Simulation summary

formula & symmetry & case & functional & remark & result \\
\hline
amorphous InGaO_x (In/Ga = 1/1) & - & Ga atom (bonded to 5 O; 3.64 Å from the defect) at an O vacancy (charge +2; the missing O was bonded to 1 In and 2 Ga; nearest metals Ga at 2.3 Å, Ga at 2.3 Å, Ga at 2.6 Å, Ga at 2.8 Å and In at 3.1 Å) & LAK on r2SCAN geometries & such values missed their lab check; a learned potential made the glass & ⁷¹Ga quadrupole coupling constant (C_Q) -28.1 MHz \\
slab model of the tetragonal HfO$_2$ (001) surface (P42/nmc, free-standing, 6 cation layers) & - & indexing cell 3.6 Å × 3.6 Å × 5.2 Å, O-to-NH substitution density of 2 per 25 Å² per side & one-shot HSE06 on r2SCAN+rVV10 orbitals and geometries & not checked against measurements; it may have no barrier to the lower form; sensitive to the arrangement of H; only metastable; the k-mesh can miss a band edge & IP (average of both sides) 5.09 eV; electron affinity referenced to the mean vacuum level of the two surfaces 1.20 eV; theoretical energy band gap (counting any surface states) 3.89 eV \\
HF adsorbed on β-Si3N4(0001) with 6.0 OH and 6.0 NH per nm² & - & coverage 0.67 per nm², intact & r2SCAN+rVV10 & the surface is metastable, as it has a lower form & slab deformation energy 0.19 eV; deformation energy of the adsorbate 0.05 eV; interaction energy (E$_{int}$) of the distorted fragments, adsorbate and surface -0.82 eV; E$_{ads}$,nl (nonlocal dispersion part of the adsorption energy) -0.07 eV; adsorption-induced change in zero-point energy 0.08 eV; highest harmonic ν̃ of the adsorbate 3172 1/cm \\
H-terminated Ru(0001) with one H atom in every fcc hollow & - & H2 adsorbed, in-plane cell area 1.01 nm² & r2SCAN+rVV10 & not checked against measurements & molecular ΔE$_{ads}$ (negative for binding) -0.04 eV \\
the reaction MoO(CH3)Cl2* + H* → MoOCl2* + CH4* on Mo(110) & - & - & r2SCAN+rVV10//rev-vdW-DF2 & the same calculation in rev-vdW-DF2 missed its lab check; a bond is so stretched that an adsorbate may be little more than its pieces; a lower path, on which other bonds change too, may exist; the barrier may be far too high, as the path may not begin at the reactant's lowest pose; further bonds break past the saddle & reaction barrier referenced to the separately adsorbed reactants 1.66 eV \\
SiMe3Cl adsorbed on amorphous Al2O3 with 7.2 OH per nm² & - & associative (non-dissociative) adsorption at 0.90 nm⁻² & RPA+rSE@PBEsol//r2SCAN+rVV10 & not checked against measurements; one small patch, and a learned potential made the glass; the surface is metastable, as it has a lower form; at best metastable, as a reacted form is lower in r2SCAN+rVV10 & ΔE$_{ads}$ (negative means binding) -0.65 eV \\
wurtzite GaN & P63mc & Gd on Ga's site, neutral, averaged over directions & PBEsol (partly with r2SCAN force constants) + T-matrix and Boltzmann transport & the same calculation in r2SCAN missed its lab check; from a small supercell, whose images affect the defect strongly & defect concentration for a 10% reduction in lattice thermal conductivity at room temperature 3e+18 per cm³; defect concentration for a 50% reduction in lattice thermal conductivity at room temperature 6.1e+19 per cm³ \\
gaseous Cu(C5Me5)2 & - & - & PBE0-D3(BJ) & - & dipole moment of the molecule, μ 0.26 D; HOMO eigenvalue -4.71 eV; theoretical ε$_{LUMO}$ − ε$_{HOMO}$ 2.45 eV; zero-point vibrational correction 1157.7 kJ mol⁻¹; entropy at 298 K and standard pressure 746 J/(mol K); strongest IR band position (harmonic) 3026 1/cm \\